With ωB97X-D3(BJ), we obtain for the product complex of the gas-phase ligand exchange Hf(N(CH3)2)4 + SiH2I2 → Hf(N(CH3)2)3I + SiH2IN(CH3)2 (singlet) a Hf–N distance (bond broken in the reaction) of 2.43 Å, a Hf-N Mayer bond order (bond broken by the reaction) of 0.37, a Si–I distance (bond broken in the reaction) of 4.36 Å, a Si-I Mayer bond order (bond broken by the reaction) of 0.00, a Hf–I separation for the bond created by the reaction of 2.74 Å and a hafnium-iodine bond order from Mayer analysis for the bond that the reaction forms of 1.12.
Calculations on migration of the Fe interstitial in MoSi2 (molybdenum disilicide) (I4/mmm) with r2SCAN meta-GGA yield a Bader charge on Fe in the most stable configuration of -1.89 e, a magnetic moment of the iron atom in the minimum-energy configuration of 1.37 μ_B, a relaxation volume in the lowest-energy state of 18.6 Å^3, a d_min(Fe-Si) in the lowest-energy configuration of 2.07 Å and a d_min(Fe-Mo) in the lowest-energy configuration of 2.59 Å.
Calculations on a S dopant on an O site in monoclinic gallium oxide (charge +3, spin 1/2, on the O site with 3 Ga at a mean 1.91 Å, about C1 symmetry, nucleus: Ga with 5 O at 1.89 to 2.03 Å and 1 S at 2.51 Å, 2.51 Å from the atom with the most spin) with r2SCAN on HSE06 geometries (remark: this charge is never the stable one; the sign means little, as η is near 1) yield a CQ(⁶⁹Ga) of -10.0 MHz.
With transition-state theory on HSE06-D3(BJ)//r2SCAN+rVV10, we obtain for the reaction AlMe2(OiPr) → AlMe(OiPr)* + Me* (dissociative adsorption) on bare (10-10)-oriented wurtzite ZnO substrate (1.34 nm² cell) (remark: r2SCAN+rVV10 missed its lab check on barriers) a log k (base 10, s⁻¹) referenced to the adsorbed state, T = 100 °C of 7.9, a log k (base 10, s⁻¹) referenced to the adsorbed state, T = 200 °C of 8.8, a log k (base 10, s⁻¹) referenced to the adsorbed state, T = 300 °C of 9.4 and a log k (base 10, s⁻¹) referenced to the adsorbed state, T = 400 °C of 9.8.